Crystal; Space group; Case; Theory; Remark; Result
titanium iron tin carbide (Ti3Fe6Sn2C); P-3m1; -; DFT-LDA; doubtful: it includes the strain energy of another functional's geometry; heat of formation -0.13 eV atom⁻¹
ordered Hf0.5Zr0.5O2; Pc; -; HSE03; -; computed Eg^dir 5.678 eV
marcasite-type osmium diantimonide; -; -; DFT (PBEsol); without LO-TO splitting; maximum zone-center phonon frequency (no LO-TO splitting) 234 1/cm
Zn3SeTe2; P3m1; -; PET-OMAD-S (machine-learned potential); -; lowest zone-center optical phonon frequency (negative if imaginary) 38.22 1/cm
hafnium zirconium titanium oxide (Hf2ZrTiO8); Amm2; -; SevenNet-l3i5 (machine-learned potential); -; V/N 11.2 A^3/atom
hafnium vanadium nitride (HfV5N6); P-6m2; -; DFT (PBEsol); -; "density ρ 8.105 g cm⁻³; mean nearest-neighbour (NN) spacing 2.057 Å; unit-cell parameter a 2.811 Å; unit-cell parameter c 15.48 Å; ⟨dNN⟩ (V site, 6-fold coordination) 2.052 Å"
barium tungsten sulfide (Ba3WS6); Fm-3m; -; TPSS; -; computed Eg^dir 0.228 eV
lead tin selenide (Pb4Sn3Se7); R-3m; +2% biaxial strain in the (0001) plane; MACE-MPA-0 (machine-learned potential); -; "E_strain 3.861 meV per atom; mean biaxial stress (tension positive) 1.056 GPa"
Mg2Cd2Se3Te; Cm; -; PET-OMat-S (machine-learned potential); without LO-TO splitting; maximum zone-center phonon frequency (no LO-TO splitting) 278 1/cm
Pb2ZrTiO6 (PZT 50/50); P4mm; -; HSE06 hybrid DFT; -; computed band gap 2.89 eV
Sb2S3; -; sheet, +1.5% biaxial strain in its plane; PBE0@PBE; -; computed band gap 2.34 eV
CaPbCrNbO6; F-43m; -; PBE0; -; computed band gap 3.88 eV
VSi4C4Sn; Imm2; -; DFT (PBE); -; magnetization M 0.21 μ_B/atom
manganese zinc gallium nitride (Mn6ZnGaN2); Fm-3m; -; DFT-LDA; -; "unit-cell parameter a 7.385 Å; density ρ 8.128 g cm⁻³; mean nearest-neighbour (NN) spacing 1.999 Å"
Ti4C3N; Pm-3m; +0.8% biaxial strain in the (001) plane; DFT (PBEsol); -; "electronic DOS in a window of about ±0.2 eV centered on the Fermi energy 0.225 states/eV per atom; E_strain 2.368 meV per atom; mean biaxial stress (tension positive) 4.921 GPa"
ordered Mg0.5Zn0.5O; Cm; -; MACE-MPA-0 (machine-learned potential); -; V/N 12.3 A^3/atom